First-principles data

the gas-phase reaction SiH3(OEt) → SiH3(OH) + C2H4
functional: PBE0-D3(BJ)
size of the imaginary frequency along the reaction coordinate at the transition state: 1842 cm⁻¹
internuclear distance of the partially broken C-H bond in the activated complex: 1.335 Å
internuclear distance of the partially broken O-C bond in the activated complex: 1.975 Å
transition-state O-H bond length (bond being formed): 1.330 Å

gas-phase reaction Al(Me-amd)3 + H2O → Al(OH)(Me-amd)2 + HMe-amd, Me-amd: N,N'-dimethylacetamidinato
functional: PBE0-D3(BJ)
size of the imaginary frequency along the reaction coordinate at the transition state: 641 cm⁻¹
internuclear distance of the partially broken O-H bond in the activated complex: 1.182 Å
internuclear distance of the partially broken Al-N bond in the activated complex: 3.058 Å
transition-state N-H bond length (bond being formed): 1.283 Å
transition-state Al-O bond length (bond being formed): 1.839 Å

gas-phase reaction Zr(OEt)4 + NH3 → Zr(NH2)(OEt)3 + EtOH
functional: PBE0-D3(BJ)
size of the imaginary frequency along the reaction coordinate at the transition state: 812 cm⁻¹
internuclear distance of the partially broken N-H bond in the activated complex: 1.356 Å
internuclear distance of the partially broken Zr-O bond in the activated complex: 2.275 Å
transition-state O-H bond length (bond being formed): 1.147 Å
transition-state Zr-N bond length (bond being formed): 2.254 Å

gas-phase reaction SiH3(NEt2) + NH3 → SiH3(NH2) + HNEt2
functional: PBE0-D3(BJ)
size of the imaginary frequency along the reaction coordinate at the transition state: 1341 cm⁻¹
internuclear distance of the partially broken N-H bond in the activated complex: 1.328 Å
internuclear distance of the partially broken Si-N bond in the activated complex: 1.919 Å
transition-state N-H bond length (bond being formed): 1.256 Å
transition-state Si-N bond length (bond being formed): 2.019 Å

the gas-phase reaction In(OiPr)3 → InH(OiPr)2 + Me2CO
functional: PBE0-D3(BJ)
size of the imaginary frequency along the reaction coordinate at the transition state: 741 cm⁻¹
internuclear distance of the partially broken C-H bond in the activated complex: 1.615 Å
internuclear distance of the partially broken In-O bond in the activated complex: 2.187 Å
transition-state In-H bond length (bond being formed): 1.870 Å

gas-phase reaction SbI3 + H2O → SbI2(OH) + HI
functional: PBE0-D3(BJ)
size of the imaginary frequency along the reaction coordinate at the transition state: 431 cm⁻¹
internuclear distance of the partially broken O-H bond in the activated complex: 1.409 Å
internuclear distance of the partially broken Sb-I bond in the activated complex: 3.521 Å
transition-state I-H bond length (bond being formed): 1.760 Å
transition-state Sb-O bond length (bond being formed): 2.026 Å

the gas-phase reaction TaMe5 + H2S → TaMe4(SH) + CH4
functional: PBE0-D3(BJ)
size of the imaginary frequency along the reaction coordinate at the transition state: 470 cm⁻¹
internuclear distance of the partially broken S-H bond in the activated complex: 1.479 Å
internuclear distance of the partially broken Ta-C bond in the activated complex: 2.332 Å
transition-state C-H bond length (bond being formed): 1.610 Å
transition-state Ta-S bond length (bond being formed): 2.722 Å

gas-phase reaction SiBr3CH3 → SiBr2CH2 + HBr
functional: PBE0-D3(BJ)
size of the transition state's single imaginary frequency: 717 cm⁻¹
carbon-hydrogen distance in the activated complex (bond being broken): 1.421 Å
silicon-bromine distance in the activated complex (bond being broken): 3.565 Å
forming Br-H bond distance at the TS: 1.687 Å

gas-phase reaction IrCp(C2H4)2 + NH3 → Ir(NH2)(C2H4)2 + CpH
functional: PBE0-D3(BJ)
size of the imaginary frequency along the reaction coordinate at the transition state: 782 cm⁻¹
internuclear distance of the partially broken N-H bond in the activated complex: 1.491 Å
internuclear distance of the partially broken Ir-C bond in the activated complex: 3.135 Å
transition-state C-H bond length (bond being formed): 1.243 Å
transition-state Ir-N bond length (bond being formed): 2.039 Å

gas-phase reaction W(OEt)5 → WH(OEt)4 + MeCHO
functional: PBE0-D3(BJ)
size of the imaginary frequency along the reaction coordinate at the transition state: 126 cm⁻¹
internuclear distance of the partially broken C-H bond in the activated complex: 2.091 Å
internuclear distance of the partially broken W-O bond in the activated complex: 2.218 Å
transition-state W-H bond length (bond being formed): 1.761 Å

gas-phase reaction Sn(NEtMe)4 + NH3 → Sn(NH2)(NEtMe)3 + HNEtMe
functional: PBE0-D3(BJ)
size of the imaginary frequency along the reaction coordinate at the transition state: 1223 cm⁻¹
internuclear distance of the partially broken N-H bond in the activated complex: 1.301 Å
internuclear distance of the partially broken Sn-N bond in the activated complex: 2.227 Å
transition-state N-H bond length (bond being formed): 1.279 Å
transition-state Sn-N bond length (bond being formed): 2.265 Å

gas-phase reaction ZnMe2 + HF → ZnMeF + CH4
functional: PBE0-D3(BJ)
size of the imaginary frequency along the reaction coordinate at the transition state: 1016 cm⁻¹
internuclear distance of the partially broken F-H bond in the activated complex: 1.174 Å
internuclear distance of the partially broken Zn-C bond in the activated complex: 2.116 Å
transition-state C-H bond length (bond being formed): 1.402 Å
transition-state Zn-F bond length (bond being formed): 2.070 Å

the gas-phase reaction W(NEt2)6 + H2O → W(NEt2)5(OH) + HNEt2
functional: PBE0-D3(BJ)
size of the imaginary frequency along the reaction coordinate at the transition state: 188 cm⁻¹
internuclear distance of the partially broken O-H bond in the activated complex: 1.489 Å
internuclear distance of the partially broken W-N bond in the activated complex: 2.543 Å
transition-state N-H bond length (bond being formed): 1.061 Å
transition-state W-O bond length (bond being formed): 2.676 Å

gas-phase reaction Hf(NMe2)3(NEtMe) → Hf(NHMe)(NMe2)3 + C2H4
functional: PBE0-D3(BJ)
size of the imaginary frequency along the reaction coordinate at the transition state: 929 cm⁻¹
internuclear distance of the partially broken C-H bond in the activated complex: 1.715 Å
internuclear distance of the partially broken N-C bond in the activated complex: 1.542 Å
transition-state N-H bond length (bond being formed): 1.146 Å

gas-phase reaction cyclo[CH(CH2CH3)CH2CH2CH2CH2CH2] → cyclo[C(CH2CH3)CH2CH2CH2CH2CH] + H2
functional: ωB97M-V
size of the transition state's single imaginary frequency: 2036 cm⁻¹
shortest C-H distance in the transition state (breaking bond): 1.420 Å
longest C-H distance in the transition state (breaking bond): 1.654 Å
hydrogen–hydrogen distance in the transition state (bond being made): 1.212 Å

gas-phase reaction SiH3(NEt2) → SiH4 + EtN=CHMe
functional: PBE0-D3(BJ)
size of the imaginary frequency along the reaction coordinate at the transition state: 859 cm⁻¹
internuclear distance of the partially broken C-H bond in the activated complex: 1.959 Å
internuclear distance of the partially broken Si-N bond in the activated complex: 1.828 Å
transition-state Si-H bond length (bond being formed): 1.750 Å

the gas-phase reaction Pt(MeCp)Me3 + SiH4 → Pt(MeCp)HMe2 + SiH3Me
functional: PBE0-D3(BJ)
size of the imaginary frequency along the reaction coordinate at the transition state: 254 cm⁻¹
internuclear distance of the partially broken Si-H bond in the activated complex: 2.061 Å
internuclear distance of the partially broken Pt-C bond in the activated complex: 2.309 Å
transition-state Pt-H bond length (bond being formed): 1.639 Å
transition-state C-Si bond length (bond being formed): 2.118 Å

gas-phase reaction AlMe2Cl + HF → AlMeFCl + CH4
functional: PBE0-D3(BJ)
size of the imaginary frequency along the reaction coordinate at the transition state: 508 cm⁻¹
internuclear distance of the partially broken F-H bond in the activated complex: 1.046 Å
internuclear distance of the partially broken Al-C bond in the activated complex: 2.049 Å
transition-state C-H bond length (bond being formed): 1.609 Å
transition-state Al-F bond length (bond being formed): 1.939 Å

gas-phase reaction GeF4 + NH3 → GeF3(NH2) + HF
functional: PBE0-D3(BJ)
size of the imaginary frequency along the reaction coordinate at the transition state: 761 cm⁻¹
internuclear distance of the partially broken N-H bond in the activated complex: 1.281 Å
internuclear distance of the partially broken Ge-F bond in the activated complex: 2.118 Å
transition-state F-H bond length (bond being formed): 1.144 Å
transition-state Ge-N bond length (bond being formed): 1.891 Å

gas-phase reaction SeH(iPr) → SeH2 + propene
functional: PBE0-D3(BJ)
size of the imaginary frequency along the reaction coordinate at the transition state: 690 cm⁻¹
internuclear distance of the partially broken C-H bond in the activated complex: 1.253 Å
internuclear distance of the partially broken Se-C bond in the activated complex: 2.837 Å
transition-state Se-H bond length (bond being formed): 1.854 Å

gas-phase reaction BMe2(OEt) → BHMe2 + MeCHO
functional: PBE0-D3(BJ)
size of the imaginary frequency along the reaction coordinate at the transition state: 245 cm⁻¹
internuclear distance of the partially broken C-H bond in the activated complex: 2.030 Å
internuclear distance of the partially broken B-O bond in the activated complex: 1.914 Å
transition-state B-H bond length (bond being formed): 1.235 Å

gas-phase reaction InCl2(OEt) → InHCl2 + MeCHO
functional: PBE0-D3(BJ)
size of the imaginary frequency along the reaction coordinate at the transition state: 727 cm⁻¹
internuclear distance of the partially broken C-H bond in the activated complex: 1.639 Å
internuclear distance of the partially broken In-O bond in the activated complex: 2.158 Å
transition-state In-H bond length (bond being formed): 1.854 Å

gas-phase reaction Ga(NEtMe)3 + NH3 → Ga(NH2)(NEtMe)2 + HNEtMe
functional: PBE0-D3(BJ)
size of the imaginary frequency along the reaction coordinate at the transition state: 1292 cm⁻¹
internuclear distance of the partially broken N-H bond in the activated complex: 1.259 Å
internuclear distance of the partially broken Ga-N bond in the activated complex: 2.011 Å
transition-state N-H bond length (bond being formed): 1.360 Å
transition-state Ga-N bond length (bond being formed): 2.010 Å

gas-phase reaction Ta(OMe)5 → TaH(OMe)4 + HCHO
functional: PBE0-D3(BJ)
size of the imaginary frequency along the reaction coordinate at the transition state: 269 cm⁻¹
internuclear distance of the partially broken C-H bond in the activated complex: 2.327 Å
internuclear distance of the partially broken Ta-O bond in the activated complex: 2.492 Å
transition-state Ta-H bond length (bond being formed): 1.834 Å